At the HSE06 level, Ni incorporated on the Si sublattice in Nb5Si3 [P63/mcm] (1-in-12 replacement) (remark: doubtful: the average over energy may be far from the value at the Fermi level itself, and can even change the other way) shows a D(E) averaged from about 0.4 eV below to about 0.4 eV above EF of 0.499 states/eV per atom.